Simulation summary

- zinc oxide (ZnO) (space group #186), negative charge carriers (e⁻): HSE06+SOC Seebeck coefficient at 600 K (doping 1e+18 per cm³) -405 μV/K, Seebeck coefficient at 600 K (doping 1e+19 per cm³) -214 μV/K, Seebeck coefficient at 600 K (doping 1e+20 per cm³) -71 μV/K
- RhScSi2 (space group #62), p-type carriers: HSE06+SOC Seebeck coefficient at 600 K (doping 1e+18 per cm³) 4 μV/K, Seebeck coefficient at 600 K (doping 1e+19 per cm³) 4 μV/K, Seebeck coefficient at 600 K (doping 1e+20 per cm³) 4 μV/K, Seebeck coefficient at 600 K (doping 1e+21 per cm³) 6 μV/K
- LaSeO3F (space group #11), negative charge carriers (e⁻): HSE06+SOC Seebeck coefficient at 600 K (doping 1e+18 per cm³) -745 μV/K, Seebeck coefficient at 600 K (doping 1e+19 per cm³) -546 μV/K, Seebeck coefficient at 600 K (doping 1e+20 per cm³) -350 μV/K, Seebeck coefficient at 600 K (doping 1e+21 per cm³) -163 μV/K
- CdPbO3 (space group #62), p-type carriers: r2SCAN+SOC (remark: The undoped crystal's own electrons and holes change the coefficient by 10 μV/K or more up to 10¹⁹ per cm³ at 300 K, up to 10²⁰ at 600 K and up to 10²¹ at 900 K, and the second set's often at heavier doping and lower temperature too. Those values, of which some even have their sign reversed, hang on the gap, and on giving electrons and holes the same relaxation time. r2SCAN usually makes a gap too narrow) Seebeck coefficient at 600 K (doping 1e+20 per cm³) 123 μV/K
- lanthanum tritelluride (LaTe3) (space group #63), p-type carriers: r2SCAN+SOC (remark: The undoped crystal's own electrons and holes change the coefficient by 10 μV/K or more up to 10²¹ per cm³ at 300 K, up to 10²¹ at 600 K and up to 10²¹ at 900 K, and the second set's often at heavier doping and lower temperature too. Those values, of which some even have their sign reversed, hang on the overlap, and on giving electrons and holes the same relaxation time. r2SCAN can close a real gap. HSE06 gives these bands no gap) Seebeck coefficient at 600 K (doping 1e+19 per cm³) -4 μV/K, Seebeck coefficient at 600 K (doping 1e+20 per cm³) -4 μV/K, Seebeck coefficient at 600 K (doping 1e+21 per cm³) -5 μV/K
- Cu2CdO4 (space group I41/amd), holes: HSE06+SOC Seebeck coefficient at 600 K (doping 1e+18 per cm³) 865 μV/K, Seebeck coefficient at 600 K (doping 1e+19 per cm³) 666 μV/K, Seebeck coefficient at 600 K (doping 1e+20 per cm³) 468 μV/K, Seebeck coefficient at 600 K (doping 1e+21 per cm³) 272 μV/K
- Tl2PbMo2O8 (space group R-3m), holes: HSE06+SOC Seebeck coefficient at 600 K (doping 1e+18 per cm³) 771 μV/K, Seebeck coefficient at 600 K (doping 1e+19 per cm³) 573 μV/K, Seebeck coefficient at 600 K (doping 1e+20 per cm³) 374 μV/K, Seebeck coefficient at 600 K (doping 1e+21 per cm³) 176 μV/K
- K2PdS2 (space group Immm), holes: HSE06+SOC Seebeck coefficient at 600 K (doping 1e+18 per cm³) 790 μV/K, Seebeck coefficient at 600 K (doping 1e+19 per cm³) 592 μV/K, Seebeck coefficient at 600 K (doping 1e+20 per cm³) 394 μV/K, Seebeck coefficient at 600 K (doping 1e+21 per cm³) 201 μV/K
- Zn7P10 (space group Fdd2), electrons: r2SCAN+SOC Seebeck coefficient at 600 K (doping 1e+21 per cm³) -82 μV/K
- α-thorium pyrophosphate, negative charge carriers (e⁻): HSE06+SOC Seebeck coefficient at 600 K (doping 1e+21 per cm³) -4 μV/K
- La3Si3Cl2 (space group #12), negative charge carriers (e⁻): HSE06+SOC Seebeck coefficient at 600 K (doping 1e+18 per cm³) -10 μV/K, Seebeck coefficient at 600 K (doping 1e+20 per cm³) -9 μV/K
- shimazakiite-4O (calcium pyroborate), p-type carriers: HSE06+SOC (remark: The holes are so heavy that they may hop rather than move in bands, which the calculation assumes) Seebeck coefficient at 600 K (doping 1e+18 per cm³) 776 μV/K, Seebeck coefficient at 600 K (doping 1e+19 per cm³) 577 μV/K, Seebeck coefficient at 600 K (doping 1e+20 per cm³) 378 μV/K, Seebeck coefficient at 600 K (doping 1e+21 per cm³) 179 μV/K
- LiKO (space group #64), p-type carriers: HSE06+SOC Seebeck coefficient at 600 K (doping 1e+18 per cm³) 865 μV/K, Seebeck coefficient at 600 K (doping 1e+19 per cm³) 666 μV/K, Seebeck coefficient at 600 K (doping 1e+20 per cm³) 468 μV/K, Seebeck coefficient at 600 K (doping 1e+21 per cm³) 268 μV/K
- aluminum oxychloride (AlOCl) (space group #59), p-type carriers: HSE06+SOC Seebeck coefficient at 600 K (doping 1e+18 per cm³) 790 μV/K, Seebeck coefficient at 600 K (doping 1e+19 per cm³) 592 μV/K, Seebeck coefficient at 600 K (doping 1e+20 per cm³) 395 μV/K, Seebeck coefficient at 600 K (doping 1e+21 per cm³) 210 μV/K
- Bi2CaSe4 (space group #166), p-type carriers: r2SCAN+SOC (remark: The undoped crystal's own electrons and holes change the coefficient by 10 μV/K or more up to 10¹⁸ per cm³ at 600 K and up to 10¹⁹ at 900 K, and the second set's often at heavier doping and lower temperature too. Those values, of which some even have their sign reversed, hang on the gap, and on giving electrons and holes the same relaxation time. r2SCAN usually makes a gap too narrow. HSE06 gives these bands a gap of 0.58 eV) Seebeck coefficient at 600 K (doping 1e+21 per cm³) 51 μV/K
- Re2SbO6 (space group #15), negative charge carriers (e⁻): HSE06+SOC Seebeck coefficient at 600 K (doping 1e+18 per cm³) -6 μV/K, Seebeck coefficient at 600 K (doping 1e+19 per cm³) -6 μV/K, Seebeck coefficient at 600 K (doping 1e+21 per cm³) -3 μV/K
- C11H9CuIN3O (space group P-1), holes: r2SCAN+SOC (remark: The undoped crystal's own electrons and holes change the coefficient by 10 μV/K or more up to 10¹⁹ per cm³ at 900 K, and the second set's often at heavier doping and lower temperature too. Those values, of which some even have their sign reversed, hang on the gap, and on giving electrons and holes the same relaxation time. r2SCAN usually makes a gap too narrow. HSE06 gives these bands a gap of 2.62 eV; The holes are so heavy that they may hop rather than move in bands, which the calculation assumes) Seebeck coefficient at 600 K (doping 1e+18 per cm³) 706 μV/K, Seebeck coefficient at 600 K (doping 1e+21 per cm³) 102 μV/K
- Bi2Ge3S6 (space group C2/m), holes: r2SCAN+SOC (remark: The undoped crystal's own electrons and holes change the coefficient by 10 μV/K or more up to 10¹⁸ per cm³ at 300 K, up to 10¹⁹ at 600 K and up to 10²⁰ at 900 K, and the second set's often at heavier doping and lower temperature too. Those values, of which some even have their sign reversed, hang on the gap, and on giving electrons and holes the same relaxation time. r2SCAN usually makes a gap too narrow. HSE06 gives these bands a gap of 0.38 eV) Seebeck coefficient at 600 K (doping 1e+18 per cm³) -35 μV/K
- Sr3BaSi2 (space group #26), p-type carriers: HSE06+SOC Seebeck coefficient at 600 K (doping 1e+21 per cm³) 87 μV/K
- Mg5Te4Se (space group #156), p-type carriers: HSE06+SOC Seebeck coefficient at 600 K (doping 1e+18 per cm³) 495 μV/K, Seebeck coefficient at 600 K (doping 1e+19 per cm³) 303 μV/K, Seebeck coefficient at 600 K (doping 1e+20 per cm³) 164 μV/K, Seebeck coefficient at 600 K (doping 1e+21 per cm³) 83 μV/K
- SnSb2Te4 (space group #166), negative charge carriers (e⁻): r2SCAN+SOC (remark: The undoped crystal's own electrons and holes change the coefficient by 10 μV/K or more up to 10¹⁸ per cm³ at 300 K, up to 10¹⁹ at 600 K and up to 10²⁰ at 900 K, and the second set's often at heavier doping and lower temperature too. Those values, of which some even have their sign reversed, hang on the gap, and on giving electrons and holes the same relaxation time. r2SCAN usually makes a gap too narrow. HSE06 gives these bands a gap of 0.12 eV) Seebeck coefficient at 600 K (doping 1e+18 per cm³) 76 μV/K, Seebeck coefficient at 600 K (doping 1e+19 per cm³) -86 μV/K, Seebeck coefficient at 600 K (doping 1e+20 per cm³) -132 μV/K, Seebeck coefficient at 600 K (doping 1e+21 per cm³) -111 μV/K
- zinc sulfide (ZnS) (space group #156), p-type carriers: HSE06+SOC Seebeck coefficient at 600 K (doping 1e+18 per cm³) 661 μV/K, Seebeck coefficient at 600 K (doping 1e+19 per cm³) 463 μV/K, Seebeck coefficient at 600 K (doping 1e+20 per cm³) 273 μV/K, Seebeck coefficient at 600 K (doping 1e+21 per cm³) 111 μV/K
- pyrite FeS2 (space group Pa-3), holes: HSE06+SOC Seebeck coefficient at 600 K (doping 1e+18 per cm³) 906 μV/K, Seebeck coefficient at 600 K (doping 1e+19 per cm³) 708 μV/K, Seebeck coefficient at 600 K (doping 1e+20 per cm³) 510 μV/K, Seebeck coefficient at 600 K (doping 1e+21 per cm³) 314 μV/K
- inverse spinel Mg2SnO4 (space group Imma), holes: HSE06+SOC Seebeck coefficient at 600 K (doping 1e+18 per cm³) 857 μV/K, Seebeck coefficient at 600 K (doping 1e+19 per cm³) 658 μV/K, Seebeck coefficient at 600 K (doping 1e+20 per cm³) 460 μV/K, Seebeck coefficient at 600 K (doping 1e+21 per cm³) 262 μV/K